First-principles data

Within HSE06 on r2SCAN geometries, a Zn atom (neighbours O at 1.89, 2.01 and 2.46 Å; nearest metal Zn at 2.87 Å; 1.51 Å from the defect) with the most spin in its sphere at an O vacancy with one H 2.2 Å away (charge 0; as H on metal; the missing O was bonded to 4 Zn; the metals nearest to the vacant site are Zn at 1.5 Å, Zn at 2.3 Å, Zn at 2.9 Å, Zn at 3.1 Å and Zn at 3.2 Å) in non-crystalline In–Ga–Zn oxide with [In]:[Ga]:[Zn] = 1:1:4 (remark: not checked against measurements; a learned potential made the glass; it may ionize in a larger cell; the isotropic part lacks core polarization; this form is never the stable one in HSE06) is found to have an isotropic part of the ⁶⁷Zn hyperfine interaction of 585 MHz, a ⁶⁷Zn hyperfine principal value (smallest in magnitude) of 574 MHz, a zinc-67 principal hyperfine parameter A of intermediate magnitude of 576 MHz and a principal ⁶⁷Zn HFCC (largest in magnitude) of 603 MHz.
the third transition structure on the aqueous F⁻ pathway for Si-Ge bond breaking in Si(GeH3)(OH)2-GeH3 as a cluster model of SiGe (no further explicit waters, etchant at 1 mol/L, associative path; at this point: H transfer) was studied in ωB97M-V/SMD//B3LYP-D4, where its net atomic charge of the silicon centre from intrinsic atomic orbitals equals 1.59 e and its IAO partial charge of the leaving germanium atom equals -0.10 e.
Within TASK, near-interfacial V_O in an amorphous La2O3/HfO2 bilayer, both layers amorphous (1.2 Å deep in the a-HfO2 layer measured from interface 2, bonded to 3 Hf and 1 La) (remark: one site in one model; a lower structure may be missing; the same calculation in HSE06 missed its lab check) is found to have a U_eff (q = +1) of -0.49 eV.
An In atom (neighbours O at 2.08, 2.08, 2.10, 2.14 and 2.28 Å; nearest metal In at 3.03 Å; 2.28 Å from the defect) at an O vacancy (charge +2; the missing O was bonded to 1 In and 2 Ga; nearest metals Ga at 2.1 Å, In at 2.3 Å, Ga at 2.4 Å, Ga at 3.0 Å and In at 3.5 Å) in amorphous In-Ga mixed oxide with a molar In-to-Ga ratio of 1:1 was studied in r2SCAN (remark: not checked against measurements; a learned potential made the glass; without the cell's charged background, about 0.2 eV higher per unit of positive charge; with the core hole its sign may differ), where its initial-state In 1s binding energy relative to the average for indium in the defect-free film equals 0.33 eV and its initial-state In 1s core-level binding energy shift relative to the same atom in the defect-free structure equals 0.48 eV.
Within HSE06 ΔSCF on r2SCAN+rVV10 geometries, a surface O atom (bonded to Si, and to Mo of the adsorbate; 0.5 Å below the adsorbate-free surface's top heavy atom; one of 2 alike) beside the adsorbed product of the step O-H* + (O)2MoCl3* → (O)3MoCl2* + HCl (earlier: MoCl5 binds at O-H and loses Cl as HCl, then the grafted group loses Cl as HCl to another O-H) on amorphous SiO2 with 4.1 OH per nm² (coverage 0.69 per nm²) (remark: its lab check passed, but had no case like this; one small patch, and a learned potential made the glass; the surface is metastable, as it has a lower form; the product may have lower forms) is found to have a binding energy E_b of the oxygen 1s level with respect to the vacuum level of the surface without adsorbates (calibrated to one measured line) of 537.74 eV and an O 1s chemical shift referenced to the substrate's own O 1s line of -0.43 eV.
The complex formed by Se at a substitutional site and Se at a substitutional site in elemental silicon-I (charge +1, spin 1/2, about D3d symmetry, nucleus: Si with 3 Si at 2.32 to 2.35 Å and 1 Se at 2.40 Å, with the most spin, mean of 6 alike) was studied in HSE06 (remark: probably depends on the cell's size; sensitive to the k-mesh; the isotropic part lacks core polarization), where its smallest-magnitude principal value of the ²⁹Si hyperfine tensor equals -8.75 MHz, its ²⁹Si A-tensor principal component of second-largest magnitude equals -8.80 MHz and its ²⁹Si A-tensor eigenvalue of greatest magnitude equals -25.1 MHz.
An O atom (bonded to 3 In and 1 Ga at 2.02 to 2.58 Å) in non-crystalline In–Ga–Zn oxide with [In]:[Ga]:[Zn] = 3:1:1 (no defects, quench #8) was studied in LAK on r2SCAN geometries (remark: such values missed their lab check; a learned potential made the glass), where its C_Q (e²qQ/h) of ¹⁷O equals 3.74 MHz.
Within r2SCAN+rVV10, monoclinic (P21/c) ZrO2 with Pr on 18.8% of the cation sites and compensating vacancies on 4.69% of the O sites (stress-free, one quasi-random Zr26Pr6O61 cell) is found to have a mean Bader charge on Pr atoms of 2.21 e, a mean Bader charge on Zr atoms of 2.66 e and a mean Bader charge on O atoms of -1.35 e.
Within HSE06, the complex formed by substitutional Zr on the Hf site and substitutional C on the O site in monoclinic hafnium dioxide (P21/c) (charge -1, spin 1/2, on the O site with 4 Hf at a mean 2.20 Å, about C1 symmetry, nucleus: O with 4 Hf at 2.13 to 2.28 Å, 2.66 Å from the atom with the most spin) (remark: this charge is never the stable one) is found to have a ¹⁷O A-tensor eigenvalue of smallest magnitude of -4.01 MHz, an oxygen-17 hyperfine interaction tensor eigenvalue with the middle absolute value of -4.48 MHz, a ¹⁷O HFC principal value A_ii (greatest in magnitude) of -18.2 MHz and a core-polarization contribution to the ¹⁷O isotropic hyperfine coupling constant of 3.46 MHz.
An O atom (bonded to 1 In, 1 Ga and 2 Zn; 3.37 Å from the defect) at an O vacancy holding two H (charge +2; as one H on metal and a hydroxyl; the missing O was bonded to 1 In, 2 Ga and 1 Zn; nearest metals Ga at 1.8 Å, Ga at 2.3 Å, In at 2.4 Å, Zn at 2.8 Å and Ga at 3.4 Å) in non-crystalline In–Ga–Zn oxide with [In]:[Ga]:[Zn] = 2:3:1 was studied in LAK on r2SCAN geometries (remark: such values missed their lab check; a learned potential made the glass), where its C_Q (e²qQ/h) of ¹⁷O equals 0.85 MHz.
Within HSE06, substitutional Ni on the Sn site in cassiterite (stannic oxide) (charge +1, spin 1/2, about C2v symmetry, nucleus: O with 1 Ni at 1.85 Å and 2 Sn at 2.11 Å, 3.78 Å from the atom with the most spin) (remark: the sign means little, as η is near 1) is found to have a ¹⁷O nuclear quadrupole coupling e²Qq/h of 9.72 MHz and an EFG asymmetry parameter η of 0.95.
Cl on O's site in a stack of amorphous HfO2 between Ru(0001) electrodes (within the amorphous HfO2 layer, d = 8.6 Å from the electrode's outermost plane, interface 1, 3 Hf neighbours, 10.5×10¹³ cm^-2) was studied in r2SCAN (remark: one site in one model; the charge is unsure), where its q at E_F of the electrode equals 1 e.
Within r2SCAN molecular dynamics, the recoil ejection of GeH from the surface of Ge(100)-(2×1) with 0.5 ML OH and 0.5 ML H, one of each on every dimer, OH on the same side of every dimer in the row (8.223 eV center-of-mass recoil of GeH along the outward normal, with its Ge atom 2.12 Å below the highest atom and 3 Ge-Ge bonds to the substrate, cell area 1.28 nm², T = 0 K, one trajectory) is found to have a maximum substrate atom displacement at the moment of GeH escape of 1.80 Å.
Within r2SCAN-D4/SMD//B3LYP-D4, the aqueous cleavage of the Zr-O bond of Zr(OH)3-OZr(OH)3 (a cluster model of ZrO2) by two HF (3 further explicit waters, etchant at 1 mol/L, its parts already together, a path on which the metal first binds the new group) (remark: this method missed its lab check; the vibrations don't confirm a saddle; includes the metal's uptake of water; the metal may hold too few waters; forms with a further bridge, which can be much lower, were left out) is found to have a Gibbs free energy change from the isolated reactants to the second transition state (hydrogen transfer) at 25 °C of -105.1 kJ/mol.
The band of the C-C stretch of CH3 bonded to C (mixed with the rock of CH3 bonded to C; the higher in wavenumber of 2 such; 2 modes per cell) at the reacting site after the step AsH2C(CH3)3(g) → AsHC(CH3)3* + H* (at two bonded surface atoms (bare Al and bare As)) on clean AlAs(110) (supercell cross-section 1.4 nm²) was studied in PBEsol (remark: the product may have lower forms), where its mean internuclear distance r of the bonds taking part in the stretch equals 1.522 Å.
A Zn atom (neighbours O at 1.91, 1.95 and 2.08 Å; H at 1.71 Å; nearest metal Zn at 2.58 Å; 1.71 Å from the defect) at an O vacancy holding two H (charge 0; as two H on metals; the missing O was bonded to 4 Zn; nearest metals Zn at 1.8 Å, Zn at 2.1 Å, Zn at 2.4 Å, Zn at 2.8 Å and Ga at 3.4 Å) in non-crystalline In–Ga–Zn oxide with [In]:[Ga]:[Zn] = 1:3:6 was studied in r2SCAN ΔSCF (remark: not checked against measurements; a learned potential made the glass), where its Zn 2p core-level shift (CLS) from the mean Zn binding energy in the pristine film equals 0.16 eV.